Simulation summary

Formula  Space group  Method  Remark  Result
CaMgCuGa  C2/m  DFT (r2SCAN)  -  resistivity × MFP, worst axis 22.8 ×10⁻¹⁶ Ω m²
Tm4Os7Ge6  Im-3m  DFT (r2SCAN)  -  bulk modulus B0 186 GPa
Zr3Ni6P5  Pmmn  DFT (r2SCAN)  -  density of states at the Fermi level 0.44 per eV per atom
Cr2Co5Ir  Amm2  DFT (r2SCAN)  -  chromium 3d occupation number per atom 5.0; DOS-weighted average of E − EF over occupied Cr 3d states -2.70 eV; cobalt 3d occupation number per atom 7.8; DOS-weighted average of E − EF over occupied Co 3d states -2.73 eV; iridium 5d occupation number per atom 8.0; DOS-weighted average of E − EF over occupied Ir 5d states -4.05 eV
apatite-type Pb5(PO4)3Br  -  DFT (r2SCAN)  -  P–O nearest-neighbor distance 1.53 Å; Pb–O nearest-neighbor distance 2.37 Å; Pb–Br nearest-neighbor distance 3.20 Å
HfV2  I4/mmm  DFT (r2SCAN)  -  distance between nearest vanadium atoms 2.73 Å; Hf–V nearest-neighbor distance 2.87 Å
Ra4Fe2S4I5  I4/m  r2SCAN+rVV10  -  E_form -1.75 eV per atom
ScMgPd2  P4/mmm  DFT (r2SCAN)  -  E_form -0.83 eV per atom
CrCoPt2  P4/mmm  DFT (r2SCAN)  -  Co–Pt nearest-neighbor distance 2.68 Å; Cr–Pt nearest-neighbor distance 2.68 Å
C2H4O  P21/c  r2SCAN+rVV10  -  avg. Bader vol. (C) 9.4 Å³; avg. Bader vol. (H) 6.1 Å³; avg. Bader vol. (O) 14.3 Å³
Mg2Pd6P  Immm  DFT (r2SCAN)  -  Pd–P nearest-neighbor distance 2.21 Å; Mg–Pd nearest-neighbor distance 2.90 Å
HoAu3  Pmmn  DFT (r2SCAN)  -  modulus of rigidity (G) 31.6 GPa; E-modulus 87.1 GPa; Poisson ratio (ν) 0.38; volumetric mass density 16.1 g cm⁻³; hydrostatic bulk modulus 116 GPa; universal anisotropy 0.71
ZrCr2CP  Cmcm  DFT (r2SCAN)  -  absorption cross section per unit volume of a small sphere in water from 400 to 700 nm 15 μm²/μm³; absorption cross section per unit volume of a small sphere in water from 700 to 1350 nm 4.4 μm²/μm³
GaMoO4  I41md  r2SCAN+U  -  electron DOS effective mass 11 m_0; effective density of states for electrons at T = 300 K 9e+20 per cm³; energy offset of the next same-spin conduction band 0.06 eV; effective mass (holes) 6.0 m_0; mdh* 15 m_0; effective DOS Nv (T = 300 K) 1.5e+21 per cm³
Nb2W2Mo3  C2/m  DFT (r2SCAN)  -  width of the hyperbolic frequency range 0.00 eV; average interband contribution to Im(ε) in the 800–2500 nm range 36
Y4Fe4Al  C2/m  DFT (r2SCAN)  -  EFG tensor eigenvalue Vzz for Al 3.26 ×10²¹ V/m²; asymmetry parameter η of the Al EFG tensor 0.31; size of the Al NMR quadrupolar coupling CQ 11.6 MHz; highest nuclear quadrupole resonance frequency of aluminum 3.41 MHz
KBiCuCl6  C2  r2SCAN+rVV10  -  electron effective mass at 4° from [101] 4.5 m_0; effective electron mass in the b direction 7.3 m_0; electron effective mass at 7° from [10−1] 14 m_0
MgNi2(PO4)2  C2/c  r2SCAN+U  -  hole effective mass along the b axis 12 m_0; hole effective mass mh* at 5° from [100] 16 m_0
Cu2HfIn  Fm-3m  DFT (r2SCAN)  -  average interband contribution to Im(ε) in the 800–2500 nm range 9.2
HfMn3Pt12  P4/mmm  DFT (r2SCAN)  -  avg. Bader vol. (Hf) 11.1 Å³; avg. Bader vol. (Mn) 9.7 Å³; avg. Bader vol. (Pt) 17.0 Å³
Na5Co3F14  P21/c  hybrid DFT (HSE06)  -  computed minimum direct band gap 4.04 eV
YZr3F15  C2/c  DFT (r2SCAN)  -  computed minimum direct band gap 6.59 eV
Na2TlMoF6  P21/c  r2SCAN+U  -  mean Mo spin magnetic moment including the spin polarization it induces 3 μB
Tb2O(SeO3)2  P42/ncm  DFT (r2SCAN)  -  Se–O nearest-neighbor distance 1.71 Å; Tb–O nearest-neighbor distance 2.25 Å
Hf5Ti5Sn6  Amm2  DFT (r2SCAN)  -  E_form -0.47 eV per atom
Ba5RhAu  C2/c  DFT (r2SCAN)  -  N(EF) with SOC 0.51 per eV per atom
HfZrCSe  P-3m1  DFT (r2SCAN)  -  optical dielectric constant (real part, 633 nm) -1.8; imaginary permittivity ε″ at 633 nm 12
LiTlFe2Cl8  C2/m  r2SCAN+U+rVV10 shifted to the HSE06 gap  -  refractive index nearly perpendicular to (100) at a wavelength of 589 nm 1.92; refractive index nb at 589 nm 1.94; n at 589 nm along the indicatrix axis 6° from the crystallographic c axis 1.98
YCoRhGe2  I-4m2  DFT (r2SCAN)  metallic, and in good metals electrons carry most of the heat  B/G 2.18; longitudinal acoustic velocity 5.12 km/s; transverse sound velocity 2.73 km/s; Debye-averaged speed of sound 3.05 km/s; ΘD 355 K; lower limit of lattice thermal conductivity 0.90 W/(m·K)
Tl2MnPuCl8  P2/m  r2SCAN+U+rVV10  -  magnetic moment per atom 0.00 μB per atom
Sr3Au3Ga8  C2/m  DFT (r2SCAN)  -  width of the hyperbolic frequency range 0.00 eV; average interband contribution to Im(ε) in the 800–2500 nm range 55
Nb5Pt4Zn  P4/mmm  DFT (r2SCAN)  -  ωp 5.64 eV; vF,rms 6.27 ×10⁵ m/s; product of electrical resistivity ρ and carrier mean free path λ 10.5 ×10⁻¹⁶ Ω m²; minimum plasma frequency 3.64 eV; largest intraband plasma frequency 6.41 eV; ρλ product along the best axis 8.36 ×10⁻¹⁶ Ω m²